{"compound": "Cr₃BaO₇", "space_group": "#59", "method": "PBE+U", "volume per atom [A^3/atom]": 15.2}
{"compound": "MoTiS₄", "space_group": "#187", "system": "in the MoWS₄ lattice", "method": "r²SCAN+D3(BJ)", "remark": "doubtful", "average DOS within approximately ±0.2 eV of the Fermi level [states/eV per atom]": 0.114}